Crystal  Symmetry  Method  Result
Li2Ca5B2N6  C2  r2SCAN meta-GGA  calculated density 2.63 g cm⁻³; energy above the convex hull of competing phases 28 meV/atom; cohesive energy of the solid 4.77 eV atom⁻¹
cubic FeCo$_{2}$Zn  Fm-3m  r2SCAN meta-GGA  net spin moment 1.4 μB per atom
orthorhombic AuBF$_{4}$  Ccc2  r2SCAN meta-GGA  formation energy -2.2 eV atom⁻¹
cubic Pd$_{3}$Bi$_{2}$S$_{2}$  I2$_{1}$3  r2SCAN+rVV10  atomic volume 21 Å3/atom
tetragonal AgHg$_{2}$InSe$_{4}$  I-42m  r2SCAN+rVV10  calculated density 6.89 g cm⁻³; energy above the convex hull of competing phases 13 meV/atom; cohesive energy of the solid 2.63 eV atom⁻¹
L21 YCu$_{2}$In  -  DFT (PBE)  formation energy -0.3 eV atom⁻¹
monoclinic SiO(SO$_{4}$)  C2/c  DFT (PBE)  formation energy -1.7 eV atom⁻¹
orthorhombic MnFeO$_{2}$(OH)$_{2}$  Fdd2  r2SCAN+U  formation energy -1.6 eV atom⁻¹
NiIrPS3  Pmn21  r2SCAN+rVV10  formation energy -0.6 eV atom⁻¹
monoclinic MgAlSiN$_{3}$  P2$_{1}$  DD-r2SCANH  offset of the lowest direct gap above the band gap computed with DD-r²SCANH 0.27 eV
orthorhombic CsCuHfSe$_{3}$  Cmcm  r2SCAN meta-GGA  electronic contribution to the dielectric constant from r2SCAN 7.48
monoclinic Cs$_{7}$KPdP  Pm  r2SCAN meta-GGA  atomic volume 87 Å3/atom